First-principles data

r2SCAN+rVV10 gives VSTe in P-6m2 a net spin moment of 0.38 μB/atom.